NbW2MoSe8 [P3m1] | r2SCAN+rVV10 | calculated energy band gap 0.00 eV
Sc₄HfGeSi₂O₁₄ [No. 8] | MACE-MPA-0 (machine-learned potential) | volume 12.8 Å³/atom
Mg₂Zn₃O₅ [No. 160], +1.6% (0001) biaxial strain | GGA-PBEsol | lattice constant a 3.278 Å | unit-cell edge length c 38.87 Å | density 4.472 g/cm^3 | mean nearest-neighbour (NN) spacing 1.979 Å | shortest O–X distance (X in the first shell) 1.976 Å | longest O–X distance (X = first-shell neighbor) 1.993 Å
wurtzite aluminum phosphide | r2SCAN meta-GGA | C33 186.6 GPa | C44 41.10 GPa | isotropic Poisson ratio (VRH) 0.266 | estimated Vickers hardness (empirical correlation) 7.570 GPa | longitudinal sound speed in the polycrystalline material 8.197 km/s | speed of sound (shear waves, polycrystal) 4.628 km/s; vs measured: AlP (zincblende, F-43m): Vickers hardness = 9.4 GPa